Calculated properties

crystal; case; method; remark; difference of the Ge 2p binding energy from that of gaseous GeH4 (the solid's counted from the valence band maximum of Si0.75Ge0.25, and the gas's from the vacuum level) [eV]
nitrided SiO2 on Si0.75Ge0.25(110) strained to Si; mean line of the regular Ge atoms inside the Si0.75Ge0.25 in a stack; PBEsol ΔSCF on HSE06 geometries; one small model of the interface; -7.58